We ran r²SCAN+rVV10 on RuAl (100) grown on MgO (100) (remark: this method failed a lab check: work of separation) and found that its work of separation W$_{sep}$ is 2.45 J/m2.
When ZnCr$_2$O$_4$ (111) grown on WSe$_2$ (0001) is calculated with r²SCAN+rVV10, the work of separation W$_{sep}$ is 0.253 J/m2, the shortest distance across the interface is 2.80 Å and the interface dipole is 0.249 eV.
We ran r²SCAN+rVV10 on RbF (100) grown on MgSiAs$_2$ (001) and found that its work of separation W$_{sep}$ is 0.144 J/m2, its shortest distance across the interface is 2.95 Å and its interface dipole is -0.439 eV.
When Fm-3m Pt(100) on P4/mmm TiAl(001), fit 4 is calculated with r²SCAN+rVV10, the work of separation W$_{sep}$ is 6.39 J/m2, the shortest distance across the interface is 2.41 Å and the work function difference (Pt minus TiAl) is 1.12 eV.
When ZnGa$_2$O$_4$ (100) grown on monoclinic Ga$_2$O$_3$ (100) is calculated with r²SCAN+rVV10, the work of separation W$_{sep}$ is 1.14 J/m2, the shortest distance across the interface is 1.87 Å and the interface dipole is -0.106 eV.
We ran r²SCAN+rVV10 on Sr$_3$SnO (110) grown on Nb$_3$B$_4$ (101), lattice match 2 and found that its work of separation W$_{sep}$ is 1.98 J/m2, its shortest distance across the interface is 2.64 Å and its work function difference (Sr$_3$SnO minus Nb$_3$B$_4$) is -2.05 eV.
We ran r²SCAN+rVV10 on Fm-3m Ar(111) on C2/c Ta2O5(100) and found that its work of separation W$_{sep}$ is 0.151 J/m2, its shortest distance across the interface is 3.30 Å and its interface dipole is -0.0828 eV.
We ran r²SCAN+rVV10 on hexagonal CdS (0001)A grown on rhombohedral Al$_2$O$_3$ (0001) and found that its work of separation W$_{sep}$ is 1.08 J/m2, its shortest distance across the interface is 2.33 Å and its interface dipole is -0.223 eV.
We ran r²SCAN+rVV10 on BeO (10$\bar{1}$0) grown on Li$_3$TaO$_4$ (010) and found that its work of separation W$_{sep}$ is 0.935 J/m2, its shortest distance across the interface is 1.69 Å and its interface dipole is 0.777 eV.
We ran r²SCAN+rVV10 on SrS (100) grown on NbRuSb (110), lattice match 2 and found that its work of separation W$_{sep}$ is 0.922 J/m2, its shortest distance across the interface is 2.66 Å and its interface dipole is -1.52 eV.
We ran r²SCAN+rVV10 on Al (100) grown on Lu$_2$O$_3$ (110) (remark: this method failed a lab check: work of separation) and found that its work of separation W$_{sep}$ is 1.21 J/m2.
We ran r²SCAN+rVV10 on TiO$_2$ (100) [P4$_2$/mnm] grown on Ca$_2$AsI (10$\bar{1}$4) and found that its work of separation W$_{sep}$ is 1.09 J/m2, its shortest distance across the interface is 2.20 Å and its interface dipole is 1.55 eV.
When bcc W (110) grown on MnIr (112) is calculated with r²SCAN+rVV10, the work of separation W$_{sep}$ is 4.77 J/m2, the shortest distance across the interface is 2.45 Å and the work function difference (W minus MnIr) is 0.754 eV.
When Co$_2$FeAl (110) grown on SiC$_2$N$_4$ (110) is calculated with r²SCAN+rVV10 (remark: this method failed a lab check: work of separation), the work of separation W$_{sep}$ is 0.380 J/m2.
When AlSb (110) grown on BaNb$_2$O$_6$ (010) is calculated with r²SCAN+rVV10, the work of separation W$_{sep}$ is 1.10 J/m2, the shortest distance across the interface is 1.78 Å and the interface dipole is 1.09 eV.
We ran r²SCAN+rVV10 on cubic La$_2$O$_3$ (110) grown on AlInP$_2$ (112) [zincblende (110)] and found that its work of separation W$_{sep}$ is 1.65 J/m2, its shortest distance across the interface is 1.77 Å and its interface dipole is -3.03 eV.
We ran r²SCAN+rVV10 on Fd-3m LiGa(110) on Fm-3m MgO(100) (remark: this method failed a lab check: work of separation) and found that its work of separation W$_{sep}$ is 0.587 J/m2.
When FeCo (110) grown on KZnF$_3$ (100), lattice match 2 is calculated with r²SCAN+rVV10 (remark: this method failed a lab check: work of separation), the work of separation W$_{sep}$ is 1.16 J/m2.
When NiTe$_2$ (0001) grown on Hf$_5$Si$_3$ (0001) is calculated with r²SCAN+rVV10, the work of separation W$_{sep}$ is 2.48 J/m2, the shortest distance across the interface is 2.82 Å and the work function difference (NiTe$_2$ minus Hf$_5$Si$_3$) is 1.58 eV.
We ran r²SCAN+rVV10 on Pt (111) grown on cubic ZnS (111)A, lattice match 3 (remark: this method failed a lab check: work of separation) and found that its work of separation W$_{sep}$ is 2.24 J/m2.
We ran r²SCAN+rVV10 on Ibam Ba2ZnBi2(010) on I-42m Zr3GeO8(001) and found that its work of separation W$_{sep}$ is 0.838 J/m2, its shortest distance across the interface is 2.77 Å and its interface dipole is -1.27 eV.
When Ru (0001) grown on Ta$_5$Ge$_3$ (110) is calculated with r²SCAN+rVV10, the work of separation W$_{sep}$ is 5.00 J/m2, the shortest distance across the interface is 2.42 Å and the work function difference (Ru minus Ta$_5$Ge$_3$) is 1.01 eV.
When BaF$_2$ (110) grown on SrS (100) is calculated with r²SCAN+rVV10, the work of separation W$_{sep}$ is 0.732 J/m2, the shortest distance across the interface is 2.59 Å and the interface dipole is -1.60 eV.
We ran r²SCAN+rVV10 on Fm-3m Al(110) on R-3 Zn2SiO4(21-31) (remark: this method failed a lab check: work of separation) and found that its work of separation W$_{sep}$ is 1.70 J/m2.